{"formula": "hcp Re", "xc": "r2SCAN", "K0 [GPa]": 396, "experiment": "bulk modulus 372 GPa (298 K, isothermal)"}
{"formula": "AgInGeS4", "sg": "I-4", "xc": "PET-OMat-S (machine-learned potential)", "K0 [GPa]": 30}
{"formula": "AgPtCu", "sg": "P4/nmm", "xc": "PBEsol", "K0 [GPa]": 180}
{"formula": "Sr2HfAlO6", "sg": "Fm-3m", "xc": "PBEsol", "K0 [GPa]": 165}
{"formula": "Rh", "sg": "Fm-3m, #225", "xc": "PBEsol", "K0 [GPa]": 297, "experiment": "bulk modulus 270.4 GPa (measurement temperature between 1 and 300 K)"}
{"formula": "Ir5W3", "sg": "Amm2, #38", "xc": "HSE06", "K0 [GPa]": 386}
{"formula": "La4Se3S3", "sg": "Pmc21", "xc": "HISS", "K0 [GPa]": 67}
{"formula": "AgNb2C", "sg": "P6_3/mmc, #194", "xc": "PBEsol", "K0 [GPa]": 174}
{"formula": "SnCu4Mg4Sb3", "sg": "P-43m, #215", "xc": "PBEsol", "K0 [GPa]": 74}
{"formula": "CsF3", "sg": "R-3m, #166", "xc": "PET-MAD-S 1.6 (machine-learned potential)", "K0 [GPa]": 19}
{"formula": "ZnIr3", "sg": "P4/mmm, #123", "xc": "PBEsol", "K0 [GPa]": 284}
{"formula": "MnLaSbO6", "sg": "P312, #149", "xc": "PBEsol", "K0 [GPa]": 148}
{"formula": "SrNa2Br4", "sg": "C2/m, #12", "xc": "PET-OMAD-S (machine-learned potential)", "K0 [GPa]": 14}
{"formula": "MgSr5S6", "sg": "C2/m, #12", "xc": "PBEsol", "K0 [GPa]": 55}
{"formula": "Ti2V2CN", "sg": "Imm2", "xc": "PBEsol", "K0 [GPa]": 202}
{"formula": "Al2Ir2LaB", "sg": "P4/mmm, #123", "xc": "PBEsol", "K0 [GPa]": 152}